Simulation summary

| Crystal | Case | Theory | Remark | Result |
|---|---|---|---|---|
| SiCl<sub>2</sub>(ads) → SiCl(ads) + Cl(ads) on Mo<sub>3</sub>Si(110) (Si termination, F precoverage 14.8 nm⁻²) | 1.35 nm² cell | harmonic transition-state theory on r2SCAN+rVV10//rev-vdW-DF2 | the same calculation in rev-vdW-DF2 missed its lab check on clean surfaces' barriers; the surface itself rearranges; the layer rearranges into a higher form than its reference, and a lower one may exist; the layer has a lower arrangement that the search missed; the barrier may be too high, as the path starts above the reactants' lowest state; counts from the reactant's rearranged layer; the top may be too high, as its layer is in a higher form than the reactant's; may include a further rebuilding of the surface; only an estimate, as no saddle converged | log10 of the backward rate constant in site⁻¹ s⁻¹ at 300 °C and unit coverages 4.0 |
| Si<sub>2</sub>H<sub>6</sub>* → SiH<sub>3</sub>SiH<sub>2</sub>* + H* step on CsCl-type RuSi(110) with Ru/Si termination and a tmm precoverage of 2.1 nm⁻² | 0.97 nm² cell, tmm: trimethylenemethane | harmonic transition-state theory on rev-vdW-DF2 | this method missed its lab check on clean surfaces' barriers; a bond is so stretched that an adsorbate may be little more than its pieces | log10 of the backward rate constant in site⁻¹ s⁻¹ at 300 °C and unit coverages 6.8 |
| reaction RuCp2* + O* → Ru(cyclo[CCHCHCHCH])(Cp)* + OH* on Ru(10-11) | - | harmonic transition-state theory on optB88-vdW//rev-vdW-DF2 | the same calculation in rev-vdW-DF2 missed its lab check on barriers; an adsorbate's ring lies on the surface, and has nearly left its metal | log10 of the backward rate constant in site⁻¹ s⁻¹ at 300 °C and unit coverages -16.7 |
| the reaction N2O* → NO* + N* on Mo(110) precovered with 2.7 CH2CHCH2 per nm² | 1.12 nm² cell | harmonic transition-state theory on rev-vdW-DF2 | this method missed its lab check on clean surfaces' barriers | log10 of the backward rate constant in site⁻¹ s⁻¹ at 300 °C and unit coverages -7.6; log10 of the reactive sticking coefficient at 300 °C, neglecting site blocking by the layer 0.0 |
| CH<sub>2</sub>C(CH<sub>2</sub>)NC(a) → CH<sub>2</sub>CCH<sub>2</sub>(a) + CN(a), NiSi(111), Ni/Si termination | - | harmonic transition-state theory on RPBE//rev-vdW-DF2 | - | log10 of the backward rate constant in site⁻¹ s⁻¹ at 300 °C and unit coverages 4.4 |
| reaction MoCl<sub>4</sub>* + SiH<sub>3</sub>* → MoCl<sub>3</sub>* + SiH<sub>3</sub>Cl* on the Si-terminated Mo<sub>5</sub>Si<sub>3</sub>(110) surface | - | harmonic transition-state theory on RPBE//rev-vdW-DF2 | the barrier may be far too high, as the path may not begin at the reactant's lowest pose; the path may not begin at the reactant's pose | log10 of the backward rate constant in site⁻¹ s⁻¹ at 300 °C and unit coverages -3.8 |
| the reaction CH3CH2I* → CH2CH2I* + H* on Rh(111) precovered with 3.0 PF3 per nm² | 1.01 nm² cell | harmonic transition-state theory on rev-vdW-DF2 | this method missed its lab check on clean surfaces' barriers; an adsorbed state may be short-lived; further bonds break past the saddle | log10 of the backward rate constant in site⁻¹ s⁻¹ at 300 °C and unit coverages 9.0 |
| the reaction O2* → 2 O* on Ir(211) precovered with 1.6 (MeCp) per nm² | 1.82 nm² cell | harmonic transition-state theory on optB88-vdW//rev-vdW-DF2 | the same calculation in rev-vdW-DF2 missed its lab check on clean surfaces' barriers; no saddle was found on the path | log10 of the backward rate constant in site⁻¹ s⁻¹ at 300 °C and unit coverages -9.7 |